Computed values

With r²SCAN, we obtain for V2WRu (P4/mmm) a computed E_gap of 0.00 eV.

Calculations on HoCoC2 (Amm2) with r²SCAN (remark: 4f levels left out) yield a computed E_gap of 0.00 eV.

With r²SCAN, we obtain for V3Mn2Fe (P4/mmm) a computed E_gap of 0.00 eV.

With HSE06, we obtain for RbLaSi(CN2)4 (I-4) a computed E_gap of 5.63 eV.

With HSE06, we obtain for C7H9NOS (P21/c) a computed E_gap of 4.70 eV.

With HSE06, we obtain for Gd2Te4O11 (C2/c) a computed E_gap of 4.65 eV.

Calculations on Cs3MgH5 (I4/mcm) with HSE06 yield a computed E_gap of 3.54 eV.

With HSE06, we obtain for Rb2Li2CeSe4 (C2/m) a computed E_gap of 1.83 eV.